First-principles data

Task: estimate the ωB97M-V//PBE0-D3(BJ) result for the gas-phase reaction Si(NH2)3(NMe2) → Si(NH2)3 + NMe2 (remark: not checked against measurements).
Answer: bond dissociation enthalpy at 298 K 421.5 kJ/mol, reaction Gibbs free energy at 298 K and 1 bar 360 kJ/mol, reaction Gibbs free energy at 500 K and 1 bar 318 kJ/mol and reaction Gibbs free energy at 700 K and 1 bar 277 kJ/mol

Task: estimate the CCSD(T)//PBE0-D3(BJ) result for the gas-phase reaction Te(tBu)Cl → TeCl + tBu (remark: spin-orbit coupling is treated only roughly).
Answer: bond dissociation enthalpy at 298 K 214.1 kJ/mol

Q: What does r²SCAN-D4//PBE0-D3(BJ) give for the gas-phase reaction AlCl2(NH2) → AlCl(NH2) + Cl (remark: not checked against measurements)?
A: The bond dissociation enthalpy at 298 K is 487.2 kJ/mol.

Task: estimate the PBE0-D3(BJ) result for the gas-phase reaction Ti(NMe2)(OH)3 → Ti(NMe2)(OH)2 + OH (remark: not checked against measurements).
Answer: bond dissociation enthalpy at 298 K 432.6 kJ/mol and reaction entropy ΔSr (298 K, 1 bar) 147 J/(mol K)

Q: What does CCSD(T)//PBE0-D3(BJ) give for the gas-phase reaction Zn(allyl)2 → Zn(allyl) + allyl (remark: not checked against measurements; the program warned about an electronic state)?
A: The bond dissociation enthalpy at 298 K is 248.9 kJ/mol.

Task: estimate the r²SCAN-D4//PBE0-D3(BJ) result for the gas-phase reaction MoCl4(NMe2) → MoCl4 + NMe2 (remark: not checked against measurements).
Answer: bond dissociation enthalpy at 298 K 174.0 kJ/mol

Task: estimate the PBE0-D3(BJ) result for the gas-phase reaction BCl(NMe2)2 → B(NMe2)2 + Cl (remark: not checked against measurements).
Answer: bond dissociation enthalpy at 298 K 499.4 kJ/mol and reaction entropy ΔSr (298 K, 1 bar) 145 J/(mol K)

Task: estimate the PBE0-D3(BJ) result for the gas-phase reaction LaCp2(vinyl) → LaCp2 + vinyl (remark: not checked against measurements).
Answer: bond dissociation enthalpy at 298 K 313.5 kJ/mol and reaction entropy ΔSr (298 K, 1 bar) 155 J/(mol K)

Task: estimate the r²SCAN-D4//PBE0-D3(BJ) result for the gas-phase reaction AlBr3(CO) → AlBr3 + CO (remark: this method missed its lab check).
Answer: bond dissociation enthalpy at 298 K 55.0 kJ/mol

Task: estimate the CCSD(T)//PBE0-D3(BJ) result for the gas-phase reaction Se(NEt2)2 → Se(NEt2) + NEt2 (remark: not checked against measurements).
Answer: bond dissociation enthalpy at 298 K 179.7 kJ/mol

Task: estimate the r²SCAN-D4//PBE0-D3(BJ) result for the gas-phase reaction Sn(SiMe3)Cl3 → SnCl3 + SiMe3.
Answer: bond dissociation enthalpy at 298 K 277.6 kJ/mol

Q: What does ωB97M-V//PBE0-D3(BJ) give for the gas-phase reaction Ir(allyl)(chd) → Ir(allyl) + chd (chd: 1,3-cyclohexadiene) (remark: not checked against measurements)?
A: The bond dissociation enthalpy at 298 K is 317.8 kJ/mol, the reaction Gibbs free energy at 298 K and 1 bar is 262 kJ/mol, the reaction Gibbs free energy at 500 K and 1 bar is 223 kJ/mol and the reaction Gibbs free energy at 700 K and 1 bar is 184 kJ/mol.

Q: What does CCSD(T)//PBE0-D3(BJ) give for the gas-phase reaction TiEt4 → TiEt3 + Et?
A: The bond dissociation enthalpy at 298 K is 261.6 kJ/mol.

Task: estimate the ωB97M(2)//PBE0-D3(BJ) result for the gas-phase reaction Ga(tBu)Cl2 → GaCl2 + tBu (remark: not checked against measurements).
Answer: bond dissociation enthalpy at 298 K 281.4 kJ/mol

Q: What does CCSD(T)//PBE0-D3(BJ) give for the gas-phase reaction TaBr4 → TaBr3 + Br (remark: a ground state's spin is unsure)?
A: The bond dissociation enthalpy at 298 K is 367.8 kJ/mol.

Task: estimate the ωB97M(2)//PBE0-D3(BJ) result for the gas-phase reaction Ru(C4H6)(CO)3 → Ru(CO)3 + butadiene (C4H6: butadiene) (remark: not checked against measurements).
Answer: bond dissociation enthalpy at 298 K 303.4 kJ/mol

Task: estimate the CCSD(T)//PBE0-D3(BJ) result for the gas-phase reaction NbBr → Nb + Br (remark: not checked against measurements; spin-orbit coupling is treated only roughly).
Answer: bond dissociation enthalpy at 298 K 374.7 kJ/mol

Task: estimate the ωB97M-V//PBE0-D3(BJ) result for the gas-phase reaction BF → B + F (remark: not checked against measurements).
Answer: bond dissociation enthalpy at 298 K 764.3 kJ/mol, reaction Gibbs free energy at 298 K and 1 bar 731 kJ/mol, reaction Gibbs free energy at 500 K and 1 bar 708 kJ/mol and reaction Gibbs free energy at 700 K and 1 bar 684 kJ/mol

Q: What does ωB97M-V//PBE0-D3(BJ) give for the gas-phase reaction SiCpMe3 → SiMe3 + Cp (remark: not checked against measurements)?
A: The bond dissociation enthalpy at 298 K is 325.2 kJ/mol, the reaction Gibbs free energy at 298 K and 1 bar is 270 kJ/mol, the reaction Gibbs free energy at 500 K and 1 bar is 231 kJ/mol and the reaction Gibbs free energy at 700 K and 1 bar is 193 kJ/mol.

Q: What does ωB97M(2)//PBE0-D3(BJ) give for the gas-phase reaction Rh(EtCp)(C2H4)2 → Rh(EtCp)(C2H4) + C2H4 (remark: not checked against measurements)?
A: The bond dissociation enthalpy at 298 K is 178.5 kJ/mol.

Q: What does PBE0-D3(BJ) give for the gas-phase reaction ZrPhCl3 → ZrCl3 + Ph (remark: not checked against measurements)?
A: The bond dissociation enthalpy at 298 K is 325.9 kJ/mol and the reaction entropy ΔSr (298 K, 1 bar) is 165 J/(mol K).

Q: What does CCSD(T)//PBE0-D3(BJ) give for the gas-phase reaction GaMe3(NCMe) → GaMe3 + MeCN (NCMe: acetonitrile)?
A: The bond dissociation enthalpy at 298 K is 43.0 kJ/mol.

Q: What does CCSD(T)//PBE0-D3(BJ) give for the gas-phase reaction NBr2 → NBr + Br (remark: not checked against measurements)?
A: The bond dissociation enthalpy at 298 K is 149.4 kJ/mol.

Task: estimate the PBE0-D3(BJ) result for the gas-phase reaction GeMe2F2 → GeMeF2 + Me.
Answer: bond dissociation enthalpy at 298 K 335.2 kJ/mol and reaction entropy ΔSr (298 K, 1 bar) 167 J/(mol K)

Q: What does ωB97M-V//PBE0-D3(BJ) give for the gas-phase reaction TiF2Cl2 → TiFCl2 + F?
A: The bond dissociation enthalpy at 298 K is 517.3 kJ/mol, the reaction Gibbs free energy at 298 K and 1 bar is 474 kJ/mol, the reaction Gibbs free energy at 500 K and 1 bar is 444 kJ/mol and the reaction Gibbs free energy at 700 K and 1 bar is 415 kJ/mol.

Task: estimate the ωB97M-V//PBE0-D3(BJ) result for the gas-phase reaction GeCl2(NHMe2) → GeCl2 + HNMe2 (remark: not checked against measurements).
Answer: bond dissociation enthalpy at 298 K 111.2 kJ/mol, reaction Gibbs free energy at 298 K and 1 bar 62 kJ/mol, reaction Gibbs free energy at 500 K and 1 bar 27 kJ/mol and reaction Gibbs free energy at 700 K and 1 bar -7 kJ/mol

Q: What does CCSD(T)//PBE0-D3(BJ) give for the gas-phase reaction GeCl4(OMe2) → GeCl4 + Me2O (remark: not checked against measurements; a ligand is only loosely held)?
A: The bond dissociation enthalpy at 298 K is 14.6 kJ/mol.

Task: estimate the CCSD(T)//PBE0-D3(BJ) result for the gas-phase reaction InMe → In + Me (remark: not checked against measurements; spin-orbit coupling is treated only roughly).
Answer: bond dissociation enthalpy at 298 K 213.7 kJ/mol

Task: estimate the PBE0-D3(BJ) result for the gas-phase reaction SiMe3Et → SiMe2Et + Me.
Answer: bond dissociation enthalpy at 298 K 372.0 kJ/mol and reaction entropy ΔSr (298 K, 1 bar) 170 J/(mol K)

Q: What does PBE0-D3(BJ) give for the gas-phase reaction Mo(NH2)4 → Mo(NH2)3 + NH2 (remark: not checked against measurements)?
A: The bond dissociation enthalpy at 298 K is 281.5 kJ/mol and the reaction entropy ΔSr (298 K, 1 bar) is 184 J/(mol K).

Q: What does ωB97M(2)//PBE0-D3(BJ) give for the gas-phase reaction InH2(SiH3) → InH(SiH3) + H (remark: not checked against measurements)?
A: The bond dissociation enthalpy at 298 K is 295.2 kJ/mol.

Q: What does CCSD(T)//PBE0-D3(BJ) give for the gas-phase reaction Hf(NMe2) → Hf + NMe2 (remark: not checked against measurements; spin-orbit coupling is treated only roughly)?
A: The bond dissociation enthalpy at 298 K is 353.9 kJ/mol.